Simulation summary

At the TASK level, C16H8Br2As2O2 in P21/c (remark: doubtful: the cells may differ in a second way, such as a distortion that only some of them made, so their differences needn't come from the stated change) shows a CBM effective mass of 2.87 m0. At the LDA level, C4H5N2O3P in P21/c shows a CBM effective mass of 2.92 m0.